Computed values

Compound; Space group; Theory; Result
tetragonal MnAgZn6; P4/mmm; r²SCAN; "volume magnetization μ0M 0.35 T; spin polarization at the Fermi level -27 %"
trigonal Au3In2; P-3m1; r²SCAN; "volume-normalised absorption cross-section of a small spherical particle in water over 400–700 nm 13 μm²/μm³; volume-normalised absorption cross-section of a small spherical particle in water over 700–1350 nm 3.0 μm²/μm³"
trigonal RbYMgBr6; P-31c; r2SCAN+rVV10 shifted to the HSE06 gap; "ordinary index no at 589 nm (E ⊥ c) 1.77; RI at 589 nm (along c) 1.75"
orthorhombic Ag2MnGeTe4; Pmn2_1; r2SCAN+rVV10; "conduction-band density-of-states effective mass 1.1 m_e; effective density of states for electrons at T = 300 K 2.8e+19 per cm³; energy distance to the next-lowest conduction band with the same spin orientation 0.00 eV; effective mass of holes 0.66 m_e; hole DOS effective mass 1.0 m_e; Nv at 300 K 2.6e+19 per cm³"